First-principles data

crystal & case & theory & d_Cl-Cu [angstrom] \\
\hline
Cu(100), with half a layer of Cl in fourfold hollows (c(2×2)) & surface Cl atom (bonded to 4 Cu; level with the surface's top heavy atom; one of 8 alike) & r²SCAN+rVV10 & 2.43 \\